* NbPtGe (P-6m2), point defect $\mathrm{Ge_{Nb}}$[0], 36 atoms per supercell, pure elements as reference: DFT-HSE06 (remark: doubtful: it includes the strain energy of another functional's geometry) ΔE$_f$ 1.7 eV
* Fe$_7$Rh (Im-3m), point defect $\mathrm{Fe_{Rh}}$[0], supercell of 32 atoms, under rhodium-rich conditions: DFT (LDA) (remark: doubtful: it includes the strain energy of another functional's geometry) ΔE$_f$ 0.1 eV